Computed values

## SnMgSi2O6, neutral Mg-on-Si antisite defect in a sheet, calculated in a cell of 30 atoms
SCAN+rVV10 results
remark: doubtful
VBM depth below vacuum: 4.40 eV

## InMnGaF6 [P312], (11-20) surface, 8.1 Å film
hybrid DFT (HSE06) results
VBM depth below vacuum: 7.06 eV

## Hg2CdS3(100) surface [Imm2, No. 44], film thickness 12.4 Å
hybrid DFT (HSE06) results
VBM depth below vacuum: 6.24 eV

## ordered CdS0.2Se0.6Te0.2(11-20) surface [R3m, No. 160], film thickness 6.5 Å
PBEsol+D3 results
VBM depth below vacuum: 5.52 eV

## AgLaCaTe3(010) surface [P2_1/m, No. 11], film thickness 10.8 Å
hybrid DFT (HSE06) results
VBM depth below vacuum: 5.12 eV

## SnSi3 [Pmmn], (100) surface, 6.0 Å film, hydrogen-capped
hybrid DFT (HSE06) results
VBM depth below vacuum: 5.19 eV

## TiS2 (titanium disulphide) [P6_3mc, No. 186], atomically thin sheet, layer count 3
r²SCAN+D3(BJ) results
remark: doubtful
VBM depth below vacuum: 6.08 eV

## PdIrBaO6(11-20) surface [P312, No. 149], film thickness 7.8 Å
HSE12s results
remark: doubtful: this k-mesh is coarse for a metal
VBM depth below vacuum: 6.59 eV